Simulation summary

With isotropic Eliashberg theory in r2SCAN, we obtain for Cu2Te2Se (space group P-1) a r2SCAN superconducting transition temperature from isotropic Eliashberg theory of 0.1 K.
With isotropic Eliashberg theory in r2SCAN, we obtain for ScPt$_2$Ge (space group Cmcm) a r2SCAN superconducting transition temperature from isotropic Eliashberg theory of 0.1 K.
Calculations on NdBi$_2$ (space group Cmce) with isotropic Eliashberg theory in r2SCAN yield a r2SCAN superconducting transition temperature from isotropic Eliashberg theory of 0.0 K.
With isotropic Eliashberg theory in r2SCAN, we obtain for Ti$_4$SiN$_3$ (space group P$\bar{3}$m1) a r2SCAN superconducting transition temperature from isotropic Eliashberg theory of 4.2 K.
Calculations on Ac$_4$As$_3$ (space group Pm$\bar{3}$m) with isotropic Eliashberg theory in r2SCAN yield a r2SCAN superconducting transition temperature from isotropic Eliashberg theory of 0.0 K.
With isotropic Eliashberg theory in r2SCAN, we obtain for Zr$_4$Mo$_4$Ge$_3$C$_5$ (space group P$\bar{3}$m1) a r2SCAN superconducting transition temperature from isotropic Eliashberg theory of 7.7 K.
With isotropic Eliashberg theory in r2SCAN, we obtain for Zr$_3$Mo$_3$SiC$_5$ (space group R3m) a r2SCAN superconducting transition temperature from isotropic Eliashberg theory of 5.3 K.
With isotropic Eliashberg theory in r2SCAN, we obtain for Ti$_3$C$_2$Se (space group P6$_3$/mmc) a r2SCAN superconducting transition temperature from isotropic Eliashberg theory of 0.0 K.